First-principles data

| crystal | symmetry | case | method | remark | result |
|---|---|---|---|---|---|
| Cu3Ag2Al4 | Imm2, no. 44 | - | r²SCAN | - | density of states N(E) averaged over approximately EF ± 0.4 eV 0.285 states/eV per atom; ΔH_mix relative to Cu5Al4 (I4/mmm) and Ag5Al4 (I4/mmm) 50.34 meV/atom |
| Ga2PSb | Cm | (010) surface, 4.1 Å film | HSE | - | calculated band gap 2.06 eV |
| RbTlI2 | R3m, no. 160 | (11-20) facet, 12.3 Å thick layer | r²SCAN+SOC | doubtful: it includes the strain energy of another functional's geometry | γ_surf 0.15 J/m^2 |
| Hf3Ti2NbCoSb2 | Amm2, no. 38 | - | DFT-LDA | - | V/N 18.1 Å³ per atom |